The recoil ejection of N from the surface of bare AlN(10-10) (kick along the outward normal to the N atom, which has 4 N-Al bonds to the surface and lies 0.84 Å below the highest atom, 0.93 nm² cell at 0 K) was studied in DFT (r2SCAN) (remark: not checked against measurements), where its vertical dissociation energy for removing a neutral nitrogen atom at fixed geometry equals 10.15 eV. Within HSE06+D3(BJ)//r2SCAN+rVV10, a single Cu adatom on α-cristobalite SiO2(101) with 4.9 Cl per nm² (unreacted with the surface) (remark: the same calculation in r2SCAN+rVV10 missed its lab check) is found to have an energy released on adsorbing a free atom from vacuum (positive if exothermic) of 0.28 eV. Within scalar-relativistic CCSD(T), the Y + Tl system (two neutral atoms in free space) (lowest electronic state found, relative to the separate atoms) (remark: not checked against measurements) is found to have an interatomic potential energy U(r) at r = 1 Å of 278.2 eV. F/Si(100), coverage 5.1 F nm⁻², adsorbed on the clean p(2×2) buckled-dimer reconstruction (1.18 nm² cell) was studied in r2SCAN+rVV10, where its average Bader charge on added F atoms coordinated to 1 Si equals -0.87 e and its mean F-Si bond distance for added F coordinated to 1 Si equals 1.604 Å. Within DFT (r2SCAN), an O atom (bonded to 4 In; 3.26 Å from the defect) at an O vacancy holding two H (charge +2; as one H on metal and a hydroxyl; the missing O was bonded to 2 In and 1 Zn; nearest metals In at 2.1 Å, In at 2.1 Å, Zn at 2.6 Å, Zn at 3.6 Å and Zn at 3.6 Å) in InGaZnO$_4$ (amorphous, low density, 5.53 g/cm³) (remark: not checked against measurements; a learned potential made the glass; without the cell's charged background, about 0.2 eV higher per unit of positive charge; with the core hole its sign may differ) is found to have an O 1s binding energy shift without final-state effects, relative to the O average in the defect-free film of 0.17 eV and an initial-state oxygen 1s core-electron binding energy minus that of the same atom without the defect of 0.26 eV. Within RPBE at r2SCAN's lattice, the ($\mathrm{H_{i}}$ + $\mathrm{C_{i}}$) complex in 4H-SiC [P6$_3$mc] (4H polytype, charge -1, C1 symmetry, local vibrational mode: the highest of 7 found about its light atoms, mainly a stretch of C-H) (remark: further local modes may be missing) is found to have a harmonic wavenumber ν̃ of 2874 cm-1. an isolated pair of neutral Al and Cu atoms (lowest electronic state found, relative to the separate atoms) was studied in scalar-relativistic Hartree-Fock (remark: not checked against measurements), where its interatomic potential energy U(r) at r = 1.8 Å equals 1.971 eV and its interatomic potential energy U(r) at r = 2 Å equals 0.711 eV. Within PBE0-D3(BJ), gaseous [Mg(SMe)2]2 is found to have a magnitude of the dipole moment of 7.27 D, a HOMO energy, E$_{HOMO}$ of -5.55 eV, a calculated HOMO–LUMO gap of 3.30 eV, a zero-point correction of 415.4 kJ/mol, a molar entropy under standard conditions of pressure, 298 K of 586 J/(mol K) and a wavenumber of the strongest IR-active mode in the harmonic approximation of 391 cm-1.